Computed values

| Crystal | Space group | System | Functional | Remark | Result |
|---|---|---|---|---|---|
| the gas-phase dissociative ionization e⁻ + Ru(NMe2) → Ru + NMe2⁺ (rearranged) + 2 e⁻ | - | - | ωB97M-V//ωB97X-D3(BJ) | not checked against measurements; an atom's spin-orbit lowering may be too small | thermochemical threshold at 0 K 8.09 eV |
| the aqueous oxidation of the Ga-P bond of Ga(OH)2(H2O)-PH2 (a cluster model of GaP) by H2O2 | - | 1 further explicit water, etchant at 1 mol/L, multistep oxidation | r²SCAN-D4/SMD//B3LYP-D4 | this method missed its lab check; includes the metal's uptake of water; the metal may hold too few waters | Gibbs free energy of the reactant complex relative to the separated reactants at 25 °C -7.7 kJ/mol; ΔG‡(TS1) vs. separated reactants (Ga–O formation, 25 °C) 25.3 kJ/mol; ΔG(INT1) at 25 °C relative to separated reactants (scissile bond intact, incoming non-water ligand coordinated to the metal) 8.1 kJ/mol; Gibbs free energy change from the isolated reactants to the second transition state (involving 3 H transfers) at 25 °C 51.4 kJ/mol; ΔG of the second intermediate vs. separated reactants (bond intact, new ligand other than H2O on the metal, 25 °C) 10.8 kJ/mol; TS3 Gibbs energy relative to the separated reactants at 25 °C (P-O formation, Ga-P rupture, O-O rupture, H transfer) 39.1 kJ/mol |
| amorphous mixed oxide of indium, gallium and zinc in the atomic proportions 10:1:1 | - | O atom (bonded to 3 In and 1 Ga; 3.32 Å from the defect) at an O vacancy holding one H (charge -1; as H on metal; the missing O was bonded to 4 In; nearest metals In at 1.7 Å, In at 1.9 Å, In at 2.6 Å, In at 2.6 Å and In at 4.0 Å) | r2SCAN | such values missed their lab check; a learned potential made the glass; it may ionize in a larger cell; metals trap two of the electrons, and in HSE06 such forms are almost never as stable as charge +1 | ¹⁷O QCC (C_Q) 1.42 MHz; electric-field-gradient (EFG) asymmetry η 0.87 |
| amorphous oxide of In and Zn in the atomic ratio 1:2 | - | In atom (bonded to 5 O; 2.84 Å from the defect) at an O vacancy holding one H (charge +1; as H on metal; the missing O was bonded to 1 In and 3 Zn; nearest metals Zn at 1.7 Å, Zn at 2.0 Å, Zn at 2.3 Å, In at 2.8 Å and In at 3.1 Å) | HSE06 on r²SCAN geometries | such values missed their lab check, which had only other elements; a learned potential made the glass; includes a lasting rearrangement of the glass | ¹¹⁵In quadrupole coupling C_Q (eQV_zz/h) -149 MHz |
| reaction Ir(EtCp)(chd)* → Ir(cyclo[C(CHCH3)CHCHCHCH])(chd)* + H* on Ir(111) precovered with 5.6 NH per nm² | - | 1.61 nm² cell, chd: 1,3-cyclohexadiene | r²SCAN+rVV10//rev-vdW-DF2 | the same calculation in rev-vdW-DF2 missed its lab check on clean surfaces' barriers; the barrier may be too high, as the path starts above the reactants' lowest state; counts from the reactant's rearranged layer; the top may be too high, as its layer is in a higher form than the reactant's; the search may have missed a lower arrangement of the layer | apparent activation energy relative to the gas-phase reactant 0.27 eV |
| Ga_Cu substitutional defect in amorphous Cu50Zr50 | - | arithmetic mean over sites | RPBE on r²SCAN geometries | the same calculation in r2SCAN missed its lab check; a learned potential made the glass; some hops end in hardly any well; only 1 site gave a value; sites were chosen for an easy hop of the host's atom | ΔQ relative to Cu self-diffusion (ΔEm − Eb, vacancy mechanism, Eb > 0 for attraction) -0.18 eV |
| amorphous oxide of In and Zn in the atomic ratio 2:1 | - | In atom (bonded to 5 O and 1 H; to 5 O without the defect; 1.98 Å from the defect) at two interstitial H from a split H2 (charge 0; as one H on metal and a hydroxyl; the metals nearest to either H are Zn at 1.8 Å, In at 2.0 Å, Zn at 2.5 Å, In at 2.6 Å and In at 2.6 Å) | HSE06 on r²SCAN geometries | such values missed their lab check, which had only other elements; a learned potential made the glass | ¹¹⁵In quadrupole coupling C_Q (eQV_zz/h) -142 MHz |
| amorphous oxide of In and Ga in the atomic ratio 1:2 | - | O atom (neighbours Ga at 1.92 Å (which has 4 O), In at 2.11 Å (5 O), In at 2.14 Å (6 O), Ga at 2.23 Å (6 O)), defect-free, melt-quenched sample 2, broadened by 1 eV, energy scale aligned to the experimental peak of ZnO | r²SCAN with half a core hole | not checked against measurements; a learned potential made the glass | cross section at the 1st of 3 maxima in the O K-edge NEXAFS spectrum 1.12 Mb; peak absorption cross section at the oxygen K edge (2nd peak out of 3) 1.25 Mb; O K-edge absorption cross section at the 3rd of 3 peaks 0.45 Mb |
| reaction TiBr4* → TiBr3* + Br* on Al-terminated γ-TiAl(110) precovered with 8.8 H per nm² | - | 1.37 nm² of surface per periodic cell | RPBE//rev-vdW-DF2 | - | Ea from the adsorbed reactant 0.30 eV; apparent activation energy relative to the gas-phase reactant -1.12 eV; ETS(covered) − ETS(clean), both relative to the gas phase -0.23 eV |
| gaseous Hf(OMe)4(OMe2) | - | name: (dimethyl ether)tetramethoxohafnium | binary-encounter-Bethe (BEB) theory on Hartree-Fock orbitals with an ωB97M-V threshold | not checked against measurements | kiz (Maxwellian, Te = 2 eV) 5.9e-16 m³/s; kiz (Maxwellian, Te = 3 eV) 4.7e-15 m³/s; kiz (Maxwellian, Te = 5 eV) 3.2e-14 m³/s; kiz (Maxwellian, Te = 10 eV) 1.8e-13 m³/s |
| gaseous Al2(C6H14NO)2(Me)4 in the saturated vapor over solid Al2(C6H14NO)2(Me)4 (C6H14NO has SMILES CC(C)N([O-])C(C)C) | - | P-1 molecular crystal with 1 formula unit in the primitive unit cell | r²SCAN+rVV10//rev-vdW-DF2 | the same calculation in rev-vdW-DF2 missed its lab check on differences between like compounds; melting and decomposition are ignored; a very soft mode may overstate the entropy and pressure | mol. frac. at temp. where VP is 1 Torr 1 |
| alpha-aluminium oxide | R-3c, No. 167 | C–Zr defect pair (C_Al–Zr_Al), charge +1, spin 1/2, about C3 symmetry, nucleus: Zr with 6 O at 2.00 to 2.10 Å, part of the defect, 3.07 Å from the atom with the most spin | DD-PBE0 on HSE06 geometries | this charge is never the stable one; the isotropic part is numerically unsure by about 3 MHz; the isotropic part lacks core polarization | isotropic component of the ⁹¹Zr hyperfine tensor 4.42 MHz |
| clean (0001) surface of hexagonal La2O3 | - | Cl atom (bonded to Hf, and to 2 La of the surface) of intact adsorbed HfCl4, adsorbate coverage of 0.83 per nm² | r²SCAN+rVV10 | - | Cl–Hf bond length 2.54 Å; shortest Cl–La bond length to the surface 3.20 Å; largest Cl(adsorbate)–La(surface) bond distance 3.32 Å; height z (z = 0 at the top heavy atom of the adsorbate-free surface) 1.9 Å |
| clean Mo(110) surface | - | surface Mo atom (bonded to H and 10 Mo; level with the adsorbate-free surface's top heavy atom; one of 2 alike) beside the adsorbed product of the step Ti(NMe2)3* → Ti(NMe2)2* + NMe2* (earlier: Ti(NMe2)4 dissociates at its bond to NMe2), adsorbate coverage of 0.89 per nm² | PBEsol ΔSCF on r²SCAN+rVV10 geometries | its lab check passed, but had no case like this; the product may have lower forms | binding energy of the Mo 3d5/2 photoemission line (zero at the Fermi level, calibrated using one measured line) 227.59 eV; Mo 3d5/2 binding energy shift relative to the substrate peak -0.31 eV |
| one NO molecule + free-standing holey graphene (six-atom ring vacancy, 6 rim atoms each decorated with a single H) | - | - | rev-vdW-DF2 on r²SCAN+rVV10 geometries | r2SCAN+rVV10 missed its lab check on the few such cases measured; partly strain, at r2SCAN+rVV10's lattice constant | ΔETS for permeation (vs. free gas) 1.21 eV |
| B3-type AlN with cation-site occupancies of 12.5% Mg and 12.5% Zr | - | cell and ions relaxed to zero stress, single Al36Mg6Zr6N48 SQS cell | HSE06 on r²SCAN+rVV10 geometries | not checked against measurements | energy above the wurtzite phase 45.6 meV per formula unit |